Computed values

r²SCAN+rVV10 run on LuYGa₂O₆ in Imm2 finished: calculated largest gap near EF = 4.677 eV, calculated energy of the lowest unoccupied state relative to the highest occupied state = 4.677 eV
PBE+D3(BJ) run on SnGe₃Si₂N₈ in Imm2, boron replacing silicon (B_Si), 1 in 4 finished: calculated largest gap near EF = 1.471 eV, calculated energy of the lowest unoccupied state relative to the highest occupied state = 0.000 eV
GGA-PBE run on W2SSe3 in C2/m, Cl substituting for Se (site 2 of 3), 16.7% Cl finished: calculated largest gap near EF = 0.302 eV, calculated energy of the lowest unoccupied state relative to the highest occupied state = 0.000 eV
r²SCAN run on ZnS in Cm, lithium replacing zinc (Li_Zn) (site 5 of 5), 1 in 15 finished: calculated largest gap near EF = 2.860 eV, calculated energy of the lowest unoccupied state relative to the highest occupied state = 0.000 eV [experimental value: undoped ZnS (phase not stated): band gap = 3.68 eV (300 K)]